Calculated properties

Crystal & Symmetry & Method & Mean distance from the Ti site to its 12 nearest neighbours [Å] \\
\hline
TiPtGe & P21/m & r²SCAN & 2.773 \\